Calculated properties

compound; symmetry; case; method; remark; result
Ti₂AlN; P6₃/mmc; V_Al–C complex, carbon with 3 Ti and 2 Al in its coordination shell; RPBE on rescaled r²SCAN geometries; "not checked against measurements; the lowest interstitial has a host atom off its site, which may take a high barrier to reach; in the undisturbed crystal it would dissolve less, bind to vacancies more strongly and perhaps move faster; a site further from the vacancy may bind it more"; "binding energy of interstitial carbon to the vacancy excluding ZPE (positive for attraction) -0.20 eV; Eb(C–vacancy) for interstitial C (positive = bound, incl. r²SCAN ZPE) -0.15 eV"
GaN; P63mc; F on N's site at the threading edge (a-type) dislocation, Burgers vector 1/3⟨11-20⟩, line along [0001], glide plane (1-100), core structure: 5/7 ring, one defect per 10.4 Å of line; HSE06 on r²SCAN geometries; the same calculation in r2SCAN missed its lab check in Si; "binding energy to the dislocation, positive if they attract, Fermi level 51% of the way up the gap, charge 0 at the core and +2 in the bulk 2.50 eV; defect–dislocation binding energy for q = 0, positive for attraction 4.58 eV"